## AgAl7 (P4/mmm)
EAM (force field) results
elastic constant C44: 30.60 GPa
Poisson's ratio (Hill average): 0.362
longitudinal speed of sound in a polycrystal: 5.735 km/s
transverse speed of sound in a polycrystal: 2.668 km/s
elastic Debye temperature: 350.3 K

## Zr4RuPd (P4/mmm, No. 123)
SevenNet-l3i5 (machine-learned potential) results
remark: doubtful: it relaxed to a cell whose proportions differ from the given one's by over 8%
elastic constant C44: 25.83 GPa
Poisson's ratio (Hill average): 0.403
longitudinal speed of sound in a polycrystal: 4.129 km/s
transverse speed of sound in a polycrystal: 1.667 km/s
elastic Debye temperature: 205.9 K

## tetragonal PdO (P42/mmc)
PET-OMAD-S (machine-learned potential) results
elastic constant C44: 28.81 GPa
Poisson's ratio (Hill average): 0.405
longitudinal speed of sound in a polycrystal: 5.065 km/s
transverse speed of sound in a polycrystal: 2.026 km/s
elastic Debye temperature: 295.8 K

## CaZnO2 (R-3m, No. 166)
PBEsol results
elastic constant C44: -1.74 GPa

## Sn2Pb9Si (P3m1, No. 156)
PET-MAD-S 1.6 (machine-learned potential) results
elastic constant C44: 11.33 GPa
Poisson's ratio (Hill average): 0.336
longitudinal speed of sound in a polycrystal: 2.619 km/s
transverse speed of sound in a polycrystal: 1.303 km/s
elastic Debye temperature: 129.0 K

## GaAl2BSb4 (R3m, No. 160)
PET-OMat-S (machine-learned potential) results
elastic constant C44: 27.51 GPa
Poisson's ratio (Hill average): 0.263
Vickers hardness (empirical estimate): 4.546 GPa
longitudinal speed of sound in a polycrystal: 4.444 km/s
transverse speed of sound in a polycrystal: 2.519 km/s
elastic Debye temperature: 277.3 K

## Zr3CuAl3Ge2 (P-62m, No. 189)
PET-MAD-S 1.6 (machine-learned potential) results
elastic constant C44: 85.16 GPa
Poisson's ratio (Hill average): 0.302
longitudinal speed of sound in a polycrystal: 5.755 km/s
transverse speed of sound in a polycrystal: 3.067 km/s
elastic Debye temperature: 396.0 K

## ZrAg2In (F-43m)
PBEsol results
elastic constant C44: 60.84 GPa
Drude plasma energy (mean over directions): 4.340 eV
resistivity times mean free path, ρλ (mean over directions): 14.21 10⁻¹⁶ Ω m²
Poisson's ratio (Hill average): 0.381

## PdNiCu4 (P4/mmm)
SevenNet-l3i5 (machine-learned potential) results
elastic constant C44: 90.87 GPa
Poisson's ratio (Hill average): 0.383
longitudinal speed of sound in a polycrystal: 4.739 km/s
transverse speed of sound in a polycrystal: 2.062 km/s
elastic Debye temperature: 300.6 K

## Ti4ZnInN2 (P-6m2, No. 187)
PET-MAD-S 1.6 (machine-learned potential) results
elastic constant C44: 91.97 GPa
Poisson's ratio (Hill average): 0.229
longitudinal speed of sound in a polycrystal: 6.491 km/s
transverse speed of sound in a polycrystal: 3.847 km/s
elastic Debye temperature: 531.1 K

## In4AlP4Sb (R3m)
PET-MAD-S 1.6 (machine-learned potential) results
elastic constant C44: 25.06 GPa
Poisson's ratio (Hill average): 0.303
Vickers hardness (empirical estimate): 4.219 GPa
longitudinal speed of sound in a polycrystal: 4.623 km/s
transverse speed of sound in a polycrystal: 2.456 km/s
elastic Debye temperature: 274.9 K

## SrCaAlGa (F-43m, No. 216)
HSE06 results
elastic constant C44: 36.72 GPa
Poisson's ratio (Hill average): 0.216
longitudinal speed of sound in a polycrystal: 4.401 km/s
transverse speed of sound in a polycrystal: 2.649 km/s
elastic Debye temperature: 288.0 K

## CuAl2BiSe2 (I-4m2, No. 119)
PET-OMAD-S (machine-learned potential) results
elastic constant C44: 30.10 GPa
Poisson's ratio (Hill average): 0.336
longitudinal speed of sound in a polycrystal: 3.979 km/s
transverse speed of sound in a polycrystal: 1.977 km/s
elastic Debye temperature: 227.6 K

## MgZn2In2O6 (R3m)
MACE-MPA-0 (machine-learned potential) results
elastic constant C44: 46.48 GPa
Poisson's ratio (Hill average): 0.335
longitudinal speed of sound in a polycrystal: 5.741 km/s
transverse speed of sound in a polycrystal: 2.862 km/s
elastic Debye temperature: 404.2 K

## Sn5Ge4Si (I-4, No. 82)
MACE-MPA-0 (machine-learned potential) results
elastic constant C44: 26.53 GPa
highest zone-centre vibration of the computed cell: 291.8 cm⁻¹
energy of mixing from Ge9Si and Sn9Si in the I-4 structure: 20.64 meV/atom
Poisson's ratio (Hill average): 0.335
Vickers hardness (empirical estimate): 3.151 GPa
longitudinal speed of sound in a polycrystal: 3.957 km/s

## VRu3 (Pm-3m)
PBEsol results
elastic constant C44: 200.4 GPa
Poisson's ratio (Hill average): 0.287
longitudinal speed of sound in a polycrystal: 6.780 km/s
transverse speed of sound in a polycrystal: 3.707 km/s
elastic Debye temperature: 519.9 K

## Ba4PBiO (I4mm, No. 107)
PET-OMAD-S (machine-learned potential) results
elastic constant C44: 13.16 GPa
Poisson's ratio (Hill average): 0.322
longitudinal speed of sound in a polycrystal: 3.072 km/s
transverse speed of sound in a polycrystal: 1.575 km/s
elastic Debye temperature: 161.9 K

## Ag2CaSiTe4 (I-42m)
MACE-MPA-0 (machine-learned potential) results
elastic constant C44: 12.90 GPa
Poisson's ratio (Hill average): 0.361
longitudinal speed of sound in a polycrystal: 3.064 km/s
transverse speed of sound in a polycrystal: 1.429 km/s
elastic Debye temperature: 148.2 K

## Sr4Au2N (I4/mmm, No. 139)
PET-OMat-S (machine-learned potential) results
elastic constant C44: 11.63 GPa
Poisson's ratio (Hill average): 0.306
longitudinal speed of sound in a polycrystal: 3.104 km/s
transverse speed of sound in a polycrystal: 1.642 km/s
elastic Debye temperature: 175.5 K

## YRh3Ga2 (P6/mmm, No. 191)
PET-OMAD-S (machine-learned potential) results
elastic constant C44: 77.70 GPa
Poisson's ratio (Hill average): 0.292
longitudinal speed of sound in a polycrystal: 5.340 km/s
transverse speed of sound in a polycrystal: 2.893 km/s
elastic Debye temperature: 377.7 K

## tetragonal scheelite bismuth vanadate
PET-OMAD-S (machine-learned potential) results
elastic constant C44: 46.41 GPa
Poisson's ratio (Hill average): 0.336
longitudinal speed of sound in a polycrystal: 5.230 km/s
transverse speed of sound in a polycrystal: 2.598 km/s
elastic Debye temperature: 373.2 K

## Ni2AuAl (P4/mmm, No. 123)
SevenNet-0 (machine-learned potential) results
elastic constant C44: 60.32 GPa
Poisson's ratio (Hill average): 0.367
longitudinal speed of sound in a polycrystal: 4.508 km/s
transverse speed of sound in a polycrystal: 2.068 km/s
elastic Debye temperature: 293.9 K

## ZrSc7Sn4 (I-42m, No. 121)
PET-OMat-S (machine-learned potential) results
elastic constant C44: 28.46 GPa
Poisson's ratio (Hill average): 0.279
longitudinal speed of sound in a polycrystal: 4.710 km/s
transverse speed of sound in a polycrystal: 2.610 km/s
elastic Debye temperature: 300.2 K

## CsNa2TaS4 (I-42m)
PET-MAD-S 1.6 (machine-learned potential) results
elastic constant C44: 7.58 GPa
Poisson's ratio (Hill average): 0.318
longitudinal speed of sound in a polycrystal: 3.270 km/s
transverse speed of sound in a polycrystal: 1.688 km/s
elastic Debye temperature: 182.0 K

## chalcopyrite BeGeP2
PBEsol results
elastic constant C44: 79.38 GPa
highest zone-centre vibration of the computed cell: 616.8 cm⁻¹
Poisson's ratio (Hill average): 0.206
longitudinal speed of sound in a polycrystal: 7.159 km/s
transverse speed of sound in a polycrystal: 4.358 km/s
elastic Debye temperature: 554.6 K

## Au2GeSb (R3m)
MACE-MPA-0 (machine-learned potential) results
elastic constant C44: 12.67 GPa
Poisson's ratio (Hill average): 0.449
longitudinal speed of sound in a polycrystal: 2.726 km/s
transverse speed of sound in a polycrystal: 0.832 km/s
elastic Debye temperature: 100.2 K

## Cs2LiGaCl6 (P-3m1)
PET-OMat-S (machine-learned potential) results
elastic constant C44: 2.26 GPa
Poisson's ratio (Hill average): 0.299
longitudinal speed of sound in a polycrystal: 2.417 km/s
transverse speed of sound in a polycrystal: 1.293 km/s
elastic Debye temperature: 139.3 K

## PbSn4Se5 (R-3m)
MACE-MPA-0 (machine-learned potential) results
elastic constant C44: 33.58 GPa
Poisson's ratio (Hill average): 0.311
longitudinal speed of sound in a polycrystal: 3.400 km/s
transverse speed of sound in a polycrystal: 1.780 km/s
elastic Debye temperature: 194.9 K

## TaPd6Al (P4/mmm, No. 123)
EAM (force field) results
elastic constant C44: 57.42 GPa
Poisson's ratio (Hill average): 0.432
longitudinal speed of sound in a polycrystal: 3.965 km/s
transverse speed of sound in a polycrystal: 1.374 km/s
elastic Debye temperature: 186.8 K

## BaLuPd2P2 (P-3m1, No. 164)
PET-OMat-S (machine-learned potential) results
elastic constant C44: 32.01 GPa
Poisson's ratio (Hill average): 0.340
longitudinal speed of sound in a polycrystal: 4.110 km/s
transverse speed of sound in a polycrystal: 2.024 km/s
elastic Debye temperature: 243.9 K

## InYScAl (F-43m)
LDA results
elastic constant C44: 65.94 GPa
Poisson's ratio (Hill average): 0.337

## MgY2Sc (P4/mmm, No. 123)
PET-MAD-S 1.6 (machine-learned potential) results
elastic constant C44: 38.86 GPa
Poisson's ratio (Hill average): 0.336
longitudinal speed of sound in a polycrystal: 4.023 km/s
transverse speed of sound in a polycrystal: 2.000 km/s
elastic Debye temperature: 218.4 K